* Rb2KZrSeClF4 [I4mm, No. 107]: r2SCAN volume per atom 25.3 Å3/atom
* Ra2LaMoO6 [C2/m, No. 12]: HSE06 calculated band gap E_g 1.13 eV
* CrSn2O6 [P21/c]: r2SCAN+U+rVV10 (remark: the magnetic order is undecided) largest local moment 1.82 μB, μ_0M_s 0.23 T, lowest energy among non-FM spin configurations, referenced to FM 0.0 meV per magnetic atom
* AgCuPO4 [P21/c, No. 14]: r2SCAN+rVV10 heat of formation -1.51 eV atom⁻¹
* Ru3B [P6322, No. 182]: r2SCAN density 10.59 g/cm^3, ΔE vs. competing phases 348 meV/atom, E_coh 6.10 eV atom⁻¹, total DOS at the Fermi energy 1.16 per eV per atom
* CsKCu4F12 [I-4m2, No. 119], (112) slab: r2SCAN surface energy 0.52 J/m2
* arsenolite (As4O6) [Fd-3m]: HSE06+D3 total magnetic moment per atom 0.00 μ_B/atom
* Lu2RuO5 [Cm, No. 8]: r2SCAN heat of formation -2.76 eV atom⁻¹
* ZrSn2O6 [Pbcn, No. 60]: r2SCAN+rVV10 density 6.53 g/cm^3, ΔE vs. competing phases 31 meV/atom, E_coh 5.87 eV atom⁻¹
* YCuAlP [P21/m]: r2SCAN+rVV10 volume per atom 17.9 Å3/atom
* TiSn2O4 [P21/c, No. 14], spin-paired calculation: r2SCAN+rVV10 density 5.54 g/cm^3, E_coh 5.55 eV atom⁻¹
* CoPdS2 [Pmmm, No. 47]: r2SCAN μ_0M_s 0.00 T, abs(P(E_F)) 0.00 %, lowest energy among non-FM spin configurations, referenced to FM -45 meV per magnetic atom
* NiCo2SnO6 [R3, No. 146]: r2SCAN+U+rVV10 volume per atom 9.7 Å3/atom
* BaGe2As2 [P42mc, No. 105]: G0W0@r2SCAN, before the exciton calculated G0W0 band gap without excitonic effects 0.83 eV
* KMg2SbTe [Pnma]: HSE06+D3 volume per atom 30.0 Å3/atom
* ScTiSbO6 [P-31c, No. 163]: r2SCAN+rVV10 density 5.06 g/cm^3, ΔE vs. competing phases 57 meV/atom, E_coh 6.04 eV atom⁻¹
* AsF5 [P63/mmc, No. 194], (21-30) slab: r2SCAN+rVV10 surface energy 0.10 J/m2
* Ti3MoFe8 [R3m, No. 160], (10-14) slab: r2SCAN surface energy 2.69 J/m2
* Sr8ON4 [F-43m, No. 216]: diffusion Monte Carlo on cohesion (with LDA's fixed nodes, against r2SCAN+rVV10) change in cohesive energy on going from DFT to diffusion QMC -0.30 eV atom⁻¹
* MgPtMoO6 [P-1, No. 2]: r2SCAN heat of formation -1.75 eV atom⁻¹
* Os3IrB4 [P-6m2, No. 187]: r2SCAN modulus of elasticity in shear 188.4 GPa, Young's modulus 482 GPa
* ZrNiAg2 [Pmmn, No. 59]: r2SCAN heat of formation -0.21 eV atom⁻¹
* LiMn2FeTe4 [I-42m, No. 121]: r2SCAN+rVV10 spin-spiral energy gain over the lowest collinear state 0.0 meV per magnetic atom, spin-spiral twist rate q 0 ° per nm, angular deviation δθ from collinearity for the nearest twisted spin pair in the magnetic spiral 0.00 degrees, fractional lowering of the spin-twist energy by competing exchange 55 %
* KLiTiF5 [P4/nmm]: r2SCAN+U density 3.17 g/cm^3, ΔE vs. competing phases 89 meV/atom